When YMgZn4 (#191) is calculated with r²SCAN, the Y 4d PDOS per atom integrated over occupied states is 2.8, the occupied Y 4d band center relative to the Fermi level is -1.77 eV, the Zn 3d PDOS per atom integrated over occupied states is 10 and the occupied Zn 3d band center relative to the Fermi level is -7.42 eV. We ran r²SCAN on Ti2CrRh9 (#123) and found that its Ti 3d PDOS per atom integrated over occupied states is 2.7, its occupied Ti 3d band center relative to the Fermi level is -2.46 eV, its Cr 3d PDOS per atom integrated over occupied states is 4.9, its occupied Cr 3d band center relative to the Fermi level is -2.22 eV, its Rh 4d PDOS per atom integrated over occupied states is 8.2 and its occupied Rh 4d band center relative to the Fermi level is -2.94 eV.